{"compound": "SiO2 on Si(111)", "system": "Si atom (bonded to 4 O at 1.58 to 1.75 Å; 2.3 Å from the defect's centre; 2.5 Å into the amorphous SiO2 from the interface) at interstitial H (charge +1; 1.2 Å into the amorphous SiO2 from the interface) in a stack", "method": "HSE06 ΔSCF", "remark": "atoms' shifts narrowly missed their lab check; one small model of the interface; a lower structure may be missing; the frozen core made Si's shifts 12% too large in test molecules; includes this model's interface dipole", "Si 2p binding energy shift with respect to the average in the interior of defect-free silicon [eV]": 4.91}